Simulation summary

With DFT-HSE06, we obtain for the lead telluride Pb₂Te₃ in No. 15 a theoretical Eg of 0.82 eV. Calculations on Na₃NpGe₂Se₆ in No. 12 with DFT-HSE06 yield a theoretical Eg of 0.00 eV. Calculations on TiTe4 in P4/mcc with DFT-HSE06 yield a theoretical Eg of 0.00 eV. Calculations on C₁₅H₁₈N₂O₅ in No. 2 with DFT-HSE06 yield a theoretical Eg of 3.35 eV. Calculations on CuPt-ordered InGaSb₂ in No. 160 with GW (G0W0@HSE06) yield a theoretical Eg of 0.22 eV. In experiments on Ga0.5In0.5Sb (alloy, F-43m), the band gap is 0.34 eV. With DFT-HSE06, we obtain for the Ca-Mg-Sn compound CaMgSn in No. 11 a theoretical Eg of 0.27 eV. With DFT-HSE06, we obtain for the sodium thallium silver iodide NaTl₂AgI₄ in No. 10 a theoretical Eg of 2.80 eV. With DFT-r2SCAN, we obtain for BaOs2O6 in P-31m a theoretical Eg of 0.91 eV. With DFT-HSE06, we obtain for K₄NpO₂(SO₄)₂Cl in No. 13 a theoretical Eg of 4.09 eV. With DFT-HSE06, we obtain for Pb₅SeS₄ in No. 139 a theoretical Eg of 0.73 eV. With DFT-r2SCAN, we obtain for the Mn-Fe-Ga compound Mn₁₄FeGa in No. 65 a theoretical Eg of 0.00 eV. With DFT-HSE06, we obtain for the manganese hafnium sulfide Mn₂Hf₃S₈ in No. 12 a theoretical Eg of 1.62 eV. With DFT-HSE06, we obtain for Ti₂SiC MAX phase a theoretical Eg of 0.00 eV. Calculations on the strontium palladium fluoride SrPdF₆ in No. 166 with DFT-HSE06 yield a theoretical Eg of 4.23 eV. Calculations on the Ba-Pt-In compound Ba₆Pt₂In in No. 12 with DFT-r2SCAN yield a theoretical Eg of 0.00 eV. Calculations on HfPt5Zn4 in P4/mmm with DFT-r2SCAN yield a theoretical Eg of 0.00 eV.